Computed values

compound	symmetry	case	method	remark	result	observed
K2PdH4	I4/mmm	-	PET-MAD-S 1.6 (machine-learned potential)	-	volume 18 A^3/atom	-
Si2SnGe	P31m	-	PBE0	doubtful: it includes the strain energy of another functional's geometry	ΔE_mix vs. P-6m2 SiGe and P-6m2 SiSn 13.51 meV per atom	-
orthorhombic HfTiGe2Si2	F222	W_Hf, 16.7% W-doped	PBE	-	D(E) averaged from about 0.4 eV below to about 0.4 eV above EF 0.332 states/eV per atom	-
tetragonal VTaO4	I-4m2	-	SevenNet-l3i5 (machine-learned potential)	-	wavenumber of the lowest-lying optical phonon at the Brillouin zone centre (negative if imaginary) 94.62 cm-1	-
SiTe2	-	isolated sheet	PBEsol	-	D(E) averaged from about 0.4 eV below to about 0.4 eV above EF 0.461 states/eV per atom	-
La3Si3Sb	P-6m2	-	LDA	-	unit cell dimension a 4.621 Å; c-axis lattice parameter 9.906 Å	-
monoclinic Mo3Al3SiGe2	C2	-	LDA	-	theoretical energy band gap 0.0 eV	-
orthorhombic In2PAs	Pmm2	biaxial ε∥ = +1% in (100) ∥ {110}_cubic	LDA	-	unit cell dimension a 4.168 Å; lattice parameter b 4.239 Å; c-axis lattice parameter 5.989 Å	-
zincblende InSb(1 1 0) surface	F-43m	9.1 Å thick film	MACE-MPA-0+D3(BJ) (machine-learned potential)	-	surface energy per unit area 0.6 J m-2	-
hexagonal TaSnS2	P63/mmc	Ta_i (q = 0), 32 atoms per supercell, pure elements as reference	r²SCAN	doubtful: it includes the strain energy of another functional's geometry	E_f 1.2 eV	-
tetragonal Cs3ZnBr5	I4/mcm	Cu_Zn, 1 out of 4	LDA	-	net spin magnetization integrated over the cell 1 Bohr magnetons; largest local spin magnetic moment μ_spin 0.372 Bohr magnetons	-
rhombohedral MgZnO2(10-10) surface	R-3m	4.3 Å thick film	PBEsol+D3	-	E_vac − E_VBM 3.9 eV	-
trigonal LuF3(10-10) surface	P-3m1	16.5 Å thick film	PW91	-	theoretical energy band gap 6.6 eV	-
monoclinic AlPO4(0 0 1) surface	P21	9.0 Å thick film	PBE	-	electron affinity (EA) 4.1 eV	-
α-SnO	-	isolated sheet, 2L	LDA	-	E_vac − E_VBM 4.6 eV	SnO (P4/nmm): ionisation energy = 4.65 eV (film, p-type, measured in air, photoelectron spectroscopy in air)
Pb2SSe	R-3m	Al substituting for Pb, 1 in 14	PBEsol	doubtful	substitution energy E_sub -0.4 eV	-
CsCl-type CsAu	-	-	PBEsol	doubtful: it includes the strain energy of another functional's geometry	ΔHf -0.1 eV per atom	-
L11 CoPt(11-20) surface	R-3m	5.3 Å thick film	LDA	-	work function Φ 5.1 eV	-
chalcopyrite ZnGeAs2(1 1 0) surface	-	4.1 Å thick film	PBE	-	average nearest-neighbour interatomic distance 2.395 Å; slab thickness between the outermost nuclei 2.893 Å; separation of the closest pair of atoms 2.379 Å	-
trigonal YScInN3(11-20) surface	P3m1	10.1 Å thick film	SevenNet-l3i5 (machine-learned potential)	-	surface energy per unit area 1.7 J m-2	-
monoclinic NiCoB2(0 0 1) surface	P21/m	16.0 Å thick film	PBEsol	-	work function Φ 4.7 eV	-
diamond cubic Si	Fd-3m	(111) surface, 9.5 Å film, hydrogen-capped	PBEsol	-	E_vac − E_VBM 4.8 eV	-
rhombohedral InCrO3	R3c	Ni_Cr, 1 out of 8	PBEsol	doubtful: the moment doesn't fit the electron count, so bands are partly filled on this k-mesh	net spin magnetization integrated over the cell 20.54 Bohr magnetons; largest local spin magnetic moment μ_spin 2.776 Bohr magnetons	-
tetragonal HfN	I4/mmm	V_Hf (q = 0), biaxial ε∥ = -1% on (001), 32 atoms/cell	PBE	-	D(E) averaged from about 0.4 eV below to about 0.4 eV above EF 0.276 states/eV per atom	-
trigonal PbGe7	P3m1	V_Ge (q = 0) (site 3 of 7), 32 atoms/cell	PBEsol	doubtful	D(E) averaged from about 0.4 eV below to about 0.4 eV above EF 0.234 states/eV per atom	-
monoclinic Hf3ZrS8	C2/m	V_Hf (q = 0) (site 2 of 2), 24 atoms/cell	PBE+D3(BJ)	doubtful: the moment doesn't fit the electron count, so bands are partly filled on this k-mesh	net spin magnetization integrated over the cell 0.801 Bohr magnetons; largest local spin magnetic moment μ_spin 0.105 Bohr magnetons	-
CsTlSnF6	P3m1	neutral F interstitial, 27-atom cell	PBE	-	maximum host-atom displacement 0.968 Å	-
hexagonal TaB2	-	Nb_Ta, 12.5% Nb-doped	PBE	-	D(E) averaged from about 0.4 eV below to about 0.4 eV above EF 0.320 states/eV per atom	-
monoclinic WB	C2/c	V_B (q = 0), 32-atom supercell, W-rich conditions	r²SCAN+rVV10	doubtful: it includes the strain energy of another functional's geometry	E_f -0.3 eV	-
phi-AgIn2	I4/mcm	(101) surface, 4.4 Å film	PW91	doubtful	D(E) averaged from about 0.2 eV below to about 0.2 eV above EF 0.563 states/eV per atom	-
orthorhombic RhTe2(1 0 0) surface	Pnnm	8.1 Å thick film	revPBE	doubtful: it includes the strain energy of another functional's geometry	surface energy per unit area 0.7 J m-2	-
alpha-quartz SiO2(0001) surface	-	5.5 Å thick film	PBE	-	E_vac − E_VBM 8.3 eV	SiO2 (amorphous): ionisation energy = 9.4 eV